First-principles data

PBEsol ΔSCF on r2SCAN+rVV10 geometries gives a surface In atom (bonded to 5 O, and to O of the adsorbate; 1.2 Å below the adsorbate-free surface's top heavy atom; In-O 2.09 to 2.48 Å, In-adsorbate O 2.12 Å) beside intact adsorbed HCOOH on (111) facet of In₂O₃ in the bixbyite structure, hydroxylated to 3.4 bridging OH per nm² (surface concentration Γ = 0.56 nm⁻²) (remark: its calibration, in a metal, may not carry over; at best metastable, as a reacted form is lower) an EB(In 3d5/2) (adsorbate-free surface E_vac = 0, calibrated to one experimental line) of 448.67 eV. r2SCAN ΔSCF on r2SCAN+rVV10 geometries predicts that a surface In atom (bonded to 3 P, and to O of the adsorbate; 0.3 Å below the adsorbate-free surface's top heavy atom) beside reacted RuO4 (split into O3Ru (on In and P) and O (on In and P)) on bare InP(110) (coverage 0.68 per nm²) (remark: its lab check passed, but had no case like this; its calibration, in a metal, may not carry over; other products may be lower) has an EB(In 3d5/2) (adsorbate-free surface E_vac = 0, calibrated to one experimental line) of 449.09 eV. PBEsol ΔSCF on r2SCAN+rVV10 geometries gives a surface In atom (bonded to 5 O; 3.8 Å below the adsorbate-free surface's top heavy atom) beside the adsorbed product of the step O-H* + O-AlMeCl* → (O)2AlCl* + CH4 (earlier: AlMe2Cl monomer binds at O-H and loses Me as CH4) on amorphous InGaZnO4 with 6.9 OH per nm² (coverage 0.86 per nm²) (remark: its lab check passed, but had no case like this; one small patch, and a learned potential made the glass; the surface is metastable, as it has a lower form; its calibration, in a metal, may not carry over; the product may have lower forms) an EB(In 3d5/2) (adsorbate-free surface E_vac = 0, calibrated to one experimental line) of 449.01 eV. HSE06 ΔSCF on r2SCAN+rVV10 geometries predicts that an In atom (bonded to 3 Cl, and to O of the surface) of intact adsorbed InCl3 on Si(100)-2×1 surface saturated with H–Si–Si–OH dimers, all oriented the same way within a row (surface concentration Γ = 0.85 nm⁻²) (remark: its lab check passed, but had no case like this; the surface is metastable, as it has a lower form; its calibration, in a metal, may not carry over; less sure, as electrons probably drifted into a level that the hole pulls down) has an EB(In 3d5/2) (adsorbate-free surface E_vac = 0, calibrated to one experimental line) of 450.52 eV. HSE06 ΔSCF on r2SCAN+rVV10 geometries predicts that a surface In atom (bonded to 3 As, and to F of the adsorbate; 0.5 Å below the adsorbate-free surface's top heavy atom) beside reacted SF6 (split into F3S (with no bond to the surface), F (on In), F (on As) and F (on Ga)) on bare In₀.₅Ga₀.₅As(110) surface (surface concentration Γ = 0.69 nm⁻²) (remark: its lab check passed, but had no case like this; the alloy is an ordered stand-in; its calibration, in a metal, may not carry over; other products may be lower) has an EB(In 3d5/2) (adsorbate-free surface E_vac = 0, calibrated to one experimental line) of 449.34 eV. r2SCAN ΔSCF on r2SCAN+rVV10 geometries predicts that an In atom (bonded to 3 Cl, and to O of the surface) of intact adsorbed InCl3 on α-cristobalite SiO₂(101) surface with 2.4 OSi(CH3)3 and 2.4 OH groups per nm² (surface concentration Γ = 0.61 nm⁻²) (remark: its lab check passed, but had no case like this; one of several forms of this termination; its calibration, in a metal, may not carry over) has an EB(In 3d5/2) (adsorbate-free surface E_vac = 0, calibrated to one experimental line) of 451.10 eV.